Computed values

formula, space group, case, functional, remark, vacuum work function [eV]
ZrCu₂In, -, "slab model of the (110) surface, ~9 Å thick, outermost Cu replaced by Au", HSE06, doubtful: this k-mesh is coarse for a metal, 4.87
Co3Pd, Pm-3m, "(111) surface, 4.1 Å film", PBEsol, -, 5.10
Mg₆In₂N, Fm3̄m, "(111) facet, thickness t = 5.1 Å", HSE06, doubtful, 3.93
Hf₃Co₂Au₃, P6̄2m, "(101̄0) facet, thickness t = 18.0 Å", HSE12s, -, 3.82
Sc₂Pd₂Ag, P4/mbm, "(100) facet, thickness t = 3.7 Å", r2SCAN+SOC, -, 3.82
ordered TiTa₀.₅Nb₁.₅, P1̄, "(100) facet, thickness t = 10.4 Å", HSE06, -, 3.91
YSc₂Ni₃, P4/mmm, "(110) facet, thickness t = 4.5 Å", r2SCAN, -, 3.06
La₄Pd₂Ag₅, P2/m, "(100) facet, thickness t = 7.4 Å", HSE06, -, 3.68